rev-vdW-DF2//r2SCAN+rVV10 run on methylated amorphous SiO2 (a model of SiOCH), with 2.8 Si-CH3 and 1.4 OH per nm², reaction OctPO3H2 → C8H18O3P* + H* (by O-H scission, opening one of the surface's Si-O bonds; OctPO3H2 = octylphosphonic acid), 2.90 nm² cell (remark: r2SCAN+rVV10 missed its lab check on barriers; one patch of a glass that a learned potential made; the slab may have a lower form) finished: activation energy Ea referenced to the adsorbed state = 1.40 eV, apparent activation energy relative to the separated reactants = 0.02 eV
rev-vdW-DF2//r2SCAN+rVV10 run on clean Mo(110), reaction Mo(PhEt)2 → C16H19Mo* + H* (by C-H scission; Mo(PhEt)2 = bis(ethylbenzene)molybdenum), cell footprint 1.12 nm² (remark: r2SCAN+rVV10 missed its lab check on barriers; a lower path may exist; crowded by its periodic images; the adsorbed molecule has a nearly broken bond) finished: activation energy Ea referenced to the adsorbed state = 0.42 eV
HSE06-D3(BJ)//r2SCAN+rVV10 run on H-passivated Si(001)-(2×1) with −1.5% biaxial in-plane strain, reaction SiCl2(g) + H* → SiHCl2* (insertion in a surface bond) at a surface Si atom, cell cross-section 2.29 nm² parallel to the surface (remark: not checked against measurements) finished: Ea (relative to the adsorbed state) = 0.71 eV, TS energy vs. separated reactants = -0.20 eV, reverse activation energy = 1.97 eV, overall reaction barrier, maximum energy rise from any state to a subsequent state = 0.71 eV
optB88-vdW//r2SCAN+rVV10 run on amorphous Si3N4 with 4.3×10¹⁴ cm⁻² NH2 and 4.3×10¹⁴ cm⁻² NH, reaction C3H7Cl2Si* + H2 → C3H8Cl2Si + H* at a full inhibitor layer of trichloro(propyl)silane (bound by Si(nPr)Cl3 + H* → SiC3H7Cl2* + HCl; 2.6 per nm²), cell footprint 1.16 nm² (remark: r2SCAN+rVV10 missed its lab check on layers' densities and losses; a higher saddle may lie on the way; its edge-sharing tetrahedra may be unusually reactive; one patch of a glass that a learned potential made; the slab has a lower form) finished: activation energy Ea referenced to the adsorbed state = 2.10 eV, apparent activation energy relative to the separated reactants = 2.01 eV
optB88-vdW//r2SCAN+rVV10 run on bare W(110), reaction IMe → C5H7N2* + H* (by C-H scission; IMe = 1,3-dimethylimidazol-2-ylidene), 1.13 nm² cell (remark: r2SCAN+rVV10 missed its lab check on barriers) finished: activation energy Ea referenced to the adsorbed state = 1.10 eV, apparent activation energy relative to the separated reactants = -2.34 eV
HSE06-D3(BJ)//r2SCAN+rVV10 run on (100) surface of Si0.5Ge0.5 whose dimers each carry OH on silicon and H on germanium, on alternate sides of the row, etch step (*Ge)(*GeH)(*Si)Si(OH) + HF(g) → (*Ge)(*Si)SiF(OH) + *GeH2 (HF breaking the Si-Ge dimer bond), target Si bound before the step to O at 1.66 Å, another Si at 2.36 Å and two Ge neighbours at 2.40 and 2.46 Å, 2.46 Å bond severed, in-plane cell area 1.22 nm² (remark: r2SCAN+rVV10 missed its lab check on barriers; one random arrangement of the alloy) finished: forward barrier from the adsorbed state = 1.71 eV, ETS (relative to separated reactants) = 1.11 eV, reverse activation energy = 2.44 eV
HSE06-D3(BJ)//r2SCAN+rVV10 run on Ge(100)-(2×1), with one H on each dimer atom, reaction Ge-H* + SiMe3(NMe2) → Ge-NMe2* + SiHMe3 (SiMe3(NMe2) = (dimethylamino)trimethylsilane), 1.28 nm² cell (remark: r2SCAN+rVV10 missed its lab check on barriers) finished: activation energy Ea referenced to the adsorbed state = 1.57 eV, apparent activation energy relative to the separated reactants = 0.98 eV
ωB97M-V//r2SCAN+rVV10 run on fluorinated β-phase Ga2O3(010) with 11.6 F per square nanometre, ligand transfer F* + HCOOH → HCOO* + HF, which hands HCOO to a top Ga atom (originally bonded to 3 F and 2 O), simulation cell with a 1.37 nm² cross-section parallel to the surface (remark: r2SCAN+rVV10 missed its lab check on barriers; a lower path may exist; the barrier may be largely the molecule's release from another site; the saddle may be that of another motion; the surface is metastable, as it has a lower form) finished: activation energy Ea, referenced to the adsorbed state = 1.28 eV, ETS relative to the separated reactants = -0.36 eV, activation energy of the reverse reaction, measured from the adsorbed products = 1.16 eV
r2SCAN on r2SCAN+rVV10 geometries run on phosphosilicate glass with one P to eight Si (modelled as Si32P4O74), reaction Si-O + HCl → Si-Cl + H-O of one molecule with one Si-O bond, at the bond with the lowest transition state found (remark: barely checked against measurements; the glass is a bond-switching model; probably about 0.2 eV too low, to judge by coupled cluster on molecules) finished: activation energy Ea from the lowest-energy pre-reaction state at the bond = 0.96 eV
r2SCAN+rVV10 run on amorphous Al2O3 with 7.2 OH/nm², reaction O-H* + InCp → O-In* + CpH (InCp = (cyclopentadienyl)indium), cell footprint 1.11 nm² (remark: this method missed its lab check on barriers; one patch of a glass that a learned potential made; the adsorbed molecule has a nearly broken bond; the slab has a lower form) finished: activation energy Ea referenced to the adsorbed state = 0.83 eV
HSE06-D3(BJ)//r2SCAN+rVV10 run on amorphous HfO2 with 6.7 F per nm², ligand transfer F* + HI → I* + HF, which hands I to a top Hf atom (originally bonded to 5 F and 1 O), 1.19 nm² cell (remark: r2SCAN+rVV10 missed its lab check on barriers; one patch of a glass that a learned potential made; the barrier may be largely the molecule's release from another site; the products lie above the transition state; the saddle covers only part of the step; the surface is metastable, as it has a lower form) finished: activation energy Ea, referenced to the adsorbed state = 0.77 eV, ETS relative to the separated reactants = 0.06 eV, largest cumulative energy rise from any state to a later one on the reaction and desorption pathway = 0.77 eV
HSE06-D3(BJ)//r2SCAN+rVV10 run on clean GaAs(001)(2×4)-β2, reaction SiH4(g) → SiH3* + H* (dissociative adsorption; SiH3 goes to the As atom and H to the Ga atom) at a threefold atom at the trench's edge and the dimer atom that it bears (bare Ga and bare As), cell cross-section 2.55 nm² parallel to the surface (remark: r2SCAN+rVV10 missed its lab check on barriers) finished: Ea (relative to the adsorbed state) = 1.06 eV, TS energy vs. separated reactants = 0.60 eV, reverse activation energy = 1.45 eV, overall reaction barrier, maximum energy rise from any state to a subsequent state = 1.06 eV